Calculated properties

USb (space group Pm-3m), As substituting for Sb, 1 in 16; PBEsol; substitution energy: -0.55 eV